With CCSD(T)//ωB97X-D3(BJ), we obtain for the gas-phase dissociative ionization e⁻ + Mg(NH2)(OtBu) → Mg(NH2)⁺ + OtBu + 2 e⁻ (remark: not checked against measurements) a thermochemical threshold at 0 K of 11.43 eV. With transition-state theory with Eckart tunneling on ωB97M-V//ωB97X-D3(BJ), we obtain for the gas-phase ligand exchange PtH2(CH3)Cp + BH3 → PtH3Cp + BH2CH3 (remark: not checked against measurements; a lower saddle may exist; part of the path wasn't followed, so the barrier may be higher) a log10 P_rxn (per collision, T = 100 °C, high-pressure limit) of -13.7, a log10 P_rxn (per collision, T = 200 °C, high-pressure limit) of -11.7, a log10 P_rxn (per collision, T = 300 °C, high-pressure limit) of -10.4 and a log10 P_rxn (per collision, T = 400 °C, high-pressure limit) of -9.4. With binary-encounter-Bethe (BEB) theory on G0W0 levels//ωB97X-D3(BJ), we obtain for gaseous Te(SiMe3) (name: (trimethylsilyl)tellurium) (remark: this method missed its lab check) a total electron-impact ionization cross section at the peak of 19.2 Å². With r2SCAN meta-GGA, we obtain for an In atom (bonded to 6 O; to 5 O without the defect; 3.71 Å from the defect) at an O vacancy holding one H (charge -1; as H on metal; the missing O was bonded to 3 In; nearest metals In at 1.7 Å, In at 1.9 Å, In at 2.2 Å, In at 3.3 Å and In at 3.7 Å) in amorphous In-Zn-O with In:Zn = 2:1 (remark: such values missed their lab check, which had only other elements; a learned potential made the glass; it may ionize in a larger cell; metals trap two of the electrons, and in HSE06 such forms are almost never as stable as charge +1) a ¹¹⁵In C_Q of -271 MHz and an asymmetry parameter of the nuclear quadrupole interaction of 0.70. Calculations on SiH(CH3)3 on Ru(0001) + 3.1 Me-amd/nm² precoverage (1.59 nm² cell, Me-amd: N,N'-dimethylacetamidinate) with RPBE//rev-vdW-DF2 (remark: the same calculation in rev-vdW-DF2 missed its lab check on clean surfaces; it may split as it lands; the clean surface's cell may differ in width) yield an adsorption energy difference from the bare surface (positive if weaker) of -0.11 eV. With r2SCAN meta-GGA, we obtain for gallium-doped diamond (Fd-3m, 1.56% of C sites substituted, 2.8×10²¹ cm⁻³) (periodic dopants in the neutral charge state, lattice vectors of the r2SCAN-relaxed undoped host, spin-orbit effects omitted) (remark: not checked against measurements; its carriers are neither clearly free nor bound) a doping-induced shift of the lowest level of the split conduction band edge of 0.060 eV, a spectral weight of the lowest CBM-derived level of 52 %, a dopant-induced shift of the second-lowest CBM sublevel of 0.112 eV and an unfolding weight of the second CBM sublevel in order of increasing energy of 41 %. Calculations on CH2NH2(a) → CH2(a) + NH2(a), Ti5Si3(0001), Si/Ti termination with harmonic transition-state theory on r2SCAN+rVV10//rev-vdW-DF2 (remark: the same calculation in rev-vdW-DF2 missed its lab check on barriers; run without spin, with rev-vdW-DF2's change with spin added; the program warned about an electronic state) yield a log10 of the forward rate constant in s⁻¹ at 200 °C of 6.4, a log10 of the forward rate constant in s⁻¹ at 300 °C of 7.7, a log10 of the forward rate constant in s⁻¹ at 400 °C of 8.6 and a lg(k_rev/s⁻¹) at 300 °C, site-normalised, unit coverages of -2.3. With ωB97M-V//ωB97X-D3(BJ), we obtain for the gas-phase protolysis Mo(CH3O)Cl4 + CH3OH → Mo(CH3O)2Cl3 + HCl (remark: this method missed its lab check on activation energies) an enthalpy of activation at 298 K (doublet pathway, from separated reactants) of -15.8 kJ mol⁻¹.